r2SCAN+rVV10 gives Y3BiSe2 (P-3m1, no. 164) an unscreened Drude plasma energy of 3.58 eV, a smallest eigenvalue of the unscreened plasma frequency tensor of 2.84 eV, a ħω of the lowest plasmon of 15.40 eV, an opaque-surface solar absorptance α_sol of 52 %, a daylight transmission at 10 nm thickness of 55 % and an energy width ΔE of the hyperbolic window of 0.00 eV.